Calculated properties

## Mo$_5$Si$_3$(110)/Cu(110) junction
r2SCAN+rVV10 results
work of separation: 3.85 J/m^2
shortest film–substrate distance: 2.29 Å
junction contact potential: -0.143 eV

## RuAl(110) on top of Y$_2$O$_3$(110)
r2SCAN+rVV10 with HSE06 band edges results
remark: this method failed a lab check: a barrier's change between two metals on one substrate
Schottky barrier to the conduction band: 2.16 eV
Schottky barrier to the valence band: 3.52 eV

## CoSi(111)/MgAl$_2$Se$_4$(0001) junction
r2SCAN+rVV10 results
shortest film–substrate distance: 2.33 Å
interface dipole potential step ΔV: 0.975 eV

## NiAl(110) on top of Ti-ended 312 MAX-type Ti$_3$AlC$_2$(0001)
r2SCAN+rVV10 results
work of separation: 4.10 J/m^2
work of adhesion (limited to the metal's work of cohesion): 4.00 J/m^2
equilibrium contact angle: 0 °
equilibrium interface separation d$_{eq}$: 2.31 Å

## P63/mmc AuSn(0001) on Fm-3m BaF2(111)
r2SCAN+rVV10 with HSE06 band edges results
remark: this method failed a lab check: a barrier's change between two metals on one substrate
Schottky barrier to the conduction band: 3.22 eV
Schottky barrier to the valence band: 5.61 eV

## Pm-3m TiRu(111) on R-3m Bi2Te3(0001)
r2SCAN+rVV10 results
remark: this method failed a lab check: work of separation
work of separation: 2.50 J/m^2

## junction between Pb$_{0.5}$Sr$_{0.5}$ZrO$_3$ and SrSnO$_3$ on a (001) PrScO$_3$ substrate
a dielectric-dependent hybrid+SOC results
remark: this method failed a lab check: barrier for electrons
CBO (SrSnO3 − Pb0.5Sr0.5ZrO3): -1.33 eV

## Pt(111) on top of Zn$_2$PN$_3$(100)
r2SCAN+rVV10 with HSE06 band edges results
remark: this method failed a lab check: a barrier's change between two metals on one substrate
Schottky barrier to the conduction band: 2.33 eV
Schottky barrier to the valence band: 1.88 eV

## cubic ZnS(110)/ZnSnP$_2$(100) junction
r2SCAN+rVV10 results
work of separation: 0.478 J/m^2
shortest film–substrate distance: 2.34 Å
interface dipole potential step ΔV: 0.395 eV

## In(101)/ZrTe$_2$(0001) junction
r2SCAN+rVV10 results
work of separation: 0.540 J/m^2
shortest film–substrate distance: 3.14 Å
junction contact potential: -1.02 eV

## Cd$_2$GeAs$_4$(001)/Sr$_3$SiO$_5$(100) junction
r2SCAN+rVV10 results
work of separation: 0.567 J/m^2
shortest film–substrate distance: 2.24 Å
interface dipole potential step ΔV: 2.10 eV

## Ge(111) covered by La$_2$GeI$_2$(0001)
r2SCAN+rVV10 with HSE06 band edges results
VBO (La$_2$GeI$_2$ − Ge): -0.699 eV
CBO (La$_2$GeI$_2$ − Ge): -0.734 eV